## aluminum phosphide AlP (F-43m), hexagonal stacking inclusion, four layers thick, on (111), upper and lower faces combined
HSE06 on r²SCAN geometries results
remark: not checked against measurements
fault energy per unit area: 40.8 mJ/m²

## gallium phosphide GaP (F-43m), anti-phase boundary on the (110) plane, laterally displaced from the ideal structure
r²SCAN results
remark: not checked against measurements
fault energy per unit area: 580 mJ/m²

## InP (P63mc), I3 (T2) stacking fault on (0001)
LDA on r²SCAN geometries results
remark: not checked against measurements
fault energy per unit area: -26.9 mJ/m²

## intrinsic (111) stacking fault in compositionally disordered zinc-blende In$_{0.75}$Al$_{0.25}$P, local composition same as the bulk alloy (unsegregated)
HSE06 on r²SCAN geometries results
remark: the same calculation in r2SCAN missed its lab check
stacking-fault energy γ$_{SF}$: 16.4 mJ/m²

## tungsten silicide WSi$_{2}$ (I4/mmm), stacking fault in the (110) plane, R = 1/4[1-11]
LDA on r²SCAN geometries results
remark: the same calculation in r2SCAN missed its lab check
fault energy per unit area: 475 mJ/m²

## ZnO (P63mc), I1 stacking fault on (0001), under 3% tensile strain along the plane's normal, counting the work against that constant stress
r²SCAN results
remark: not checked against measurements
fault energy per unit area: 27.0 mJ/m²

## Ti (P6$_{3}$/mmc), (10-12) coherent twin boundary
LDA on r²SCAN geometries results
remark: not checked against measurements
fault energy per unit area: 322 mJ/m²

## SiC (F-43m), (111) coherent twin boundary, rotational twin, p-type, carrier concentration 2×10^20 cm^-3
LDA on r²SCAN geometries results
remark: not checked against measurements
fault energy per unit area: -14.1 mJ/m²